Calculated properties

monoclinic ZrO2 (P21/c) alloyed with C at 6.25% of the metal sites, stress-free, one quasi-random Zr30C2O64 cell | hybrid DFT (HSE06) (remark: not checked against measurements) | mean electronic dielectric constant 4.36
O-atom loss on electron ionization of gaseous SbOBr3 (products: SbBr3⁺ + O + 2 e⁻) | ωB97M-V//ωB97X-D3(BJ) (remark: not checked against measurements) | thermochemical reaction threshold ΔE(0 K) 11.99 eV